First-principles data

cubic LaYRu4 (space group F-43m), neutral vacant ruthenium site (Va_Ru), 24-atom cell, from the pure elements / r²SCAN+SOC / ΔE_f: 1.23 eV
cubic ScAgCuAl (space group F-43m), lead atom occupying an aluminum lattice site (Pb_Al), 1 in 8 / OFR2 / DOS near E_F (about ±0.4 eV): 0.364 states/eV per atom
Pb5S2SeTe2 (space group C2/m), (010) surface, 6.5 Å film / HSE06 hybrid DFT / E_vac − E_VBM: 4.67 eV
rhombohedral NaHS (11-20) (space group R3m), 6.6 Å film / HSE06 hybrid DFT / CBM depth below vacuum: 1.95 eV
rhombohedral ZrTaC2 (space group R-3m), neutral boron interstitial (B_i), 32-atom cell / r²SCAN+SOC / DOS near E_F (about ±0.4 eV): 0.262 states/eV per atom
GaAlAs2 (space group Imm2), (100) surface, 9.3 Å film / r2SCAN meta-GGA / CBM depth below vacuum: 4.76 eV
cubic CuF3 (space group Im-3) / DFT-LDA / DOS near E_F (about ±0.4 eV): 0.489 states/eV per atom
tetragonal Sc5CoAg4 (110) (space group P4/mmm), 6.9 Å film / HSE06 hybrid DFT (remark: doubtful) / electron work function: 3.49 eV
Cu2GaAlS4 (space group Fmm2) / r2SCAN meta-GGA / volume: 18.4 Å³ per atom
rhombohedral Zr2AuAl3 (space group R-3m) / LDA (VWN) / DOS near E_F (about ±0.4 eV): 0.729 states/eV per atom
rhombohedral SrAg2Zn (11-20) (space group R3m), 4.5 Å film / DFT (PBEsol) / electron work function: 3.58 eV
U2MoWB8 (space group Amm2) / DFT-LDA (remark: doubtful) / maximum local spin moment: 0.000 μB / mixing energy relative to UMoB4 and UWB4 in the Cmmm structure: -0.367 meV/atom
Si3C2Sn (space group P3m1), O substituting for C (site 2 of 4), 1 in 12 / r2SCAN meta-GGA / DOS near E_F (about ±0.4 eV): 0.122 states/eV per atom
W2Mo3Se10, sheet / r2SCAN meta-GGA / CBM depth below vacuum: 3.92 eV
CrPd2O6, neutral chromium-on-palladium antisite (Cr_Pd) in a sheet, 27-atom cell / HSEsol (remark: doubtful) / CBM depth below vacuum: 7.55 eV
monoclinic InSbSe (space group Pm) / r²SCAN+rVV10 / E_f: -0.41 eV/atom
rhombohedral Sc2GaAl2N5 (space group R3m) / r2SCAN meta-GGA / unit cell dimension a: 3.029 Å / lattice parameter c: 36.75 Å
rhombohedral Rb2CdSnCl6 (space group R-3), barium atom occupying a rubidium lattice site (Ba_Rb), 1 in 8 / PBEsol+D3(BJ) / computed widest gap in the density of states around E_F: 2.042 eV / computed electronic gap between occupied and empty levels: 0.000 eV
Mo2GaC MAX phase (space group P63/mmc), Au substituting for Mo, 1 in 16 / r2SCAN meta-GGA / DOS near E_F (about ±0.4 eV): 0.515 states/eV per atom
tetragonal AgAuGa2Se4 (space group I-4), cadmium atom occupying a gallium lattice site (Cd_Ga) (site 1 of 2), 1 in 10 / PET-OMat-S (machine-learned potential) / energy of substitution: 0.37 eV
ScRh3B4 (space group P63/m), neutral Rh vacancy, 32-atom cell / r2SCAN meta-GGA / DOS near E_F (about ±0.4 eV): 0.231 states/eV per atom
orthorhombic GaSc2N3 (space group Imm2) / HSE06 hybrid DFT / computed band-gap energy: 3.94 eV
tetragonal SrPdGe3 (space group I4mm), neutral xenon interstitial (Xe_i), 25-atom cell, from the pure elements / DFT-LDA (remark: doubtful: it includes the strain energy of another functional's geometry) / ΔE_f: 6.07 eV
monoclinic NiAu5 (100) (space group C2/m), 8.7 Å film / r2SCAN meta-GGA / electron work function: 5.00 eV
tetragonal MgInGaTe4 (space group I-4), neutral indium-on-gallium antisite (In_Ga), 35-atom cell, from the pure elements / PET-MAD-S 1.6+D3(BJ) (machine-learned potential) / ΔE_f: -0.08 eV
monoclinic FrCdI3 (space group C2/m) / DFT (PBEsol) (remark: without LO-TO splitting) / highest-frequency Γ mode without LO–TO splitting: 166 cm-1
tetragonal CaY3Si8 (space group P-4m2), neutral vacant silicon site (Va_Si) (site 3 of 4), 24-atom cell / r2SCAN meta-GGA / DOS near E_F (about ±0.4 eV): 0.303 states/eV per atom
AlB2-type MoB2, neutral carbon interstitial (C_i), 24-atom cell, Mo-rich / PET-OMAD-S (machine-learned potential) / ΔE_f: 4.79 eV
monoclinic In3Al4P6As (space group Cm), neutral vacant indium site (Va_In) (site 3 of 3), 42-atom cell / r²SCAN+D4 (remark: doubtful: the moment doesn't fit the electron count, so bands are partly filled on this k-mesh) / total magnetization of the cell: 2 μB / maximum local spin moment: 0.447 μB
RbNaMgO2, film, in (001) orientation,, about 9 Å thick (on the ordered crystal's own axes), with Cs for the outermost Rb / r2SCAN meta-GGA / E_vac − E_VBM: 3.21 eV
CuGeAsSe (space group R3m) / PET-OMat-S (machine-learned potential) / bulk modulus: 60 GPa
alpha-Sr2CuB2O6, neutral vacant oxygen site (Va_O) (site 1 of 3), 44-atom cell / HSE06 hybrid DFT / computed electronic gap between occupied and empty levels: 2.558 eV / total magnetization of the cell: 2 μB / maximum local spin moment: 0.730 μB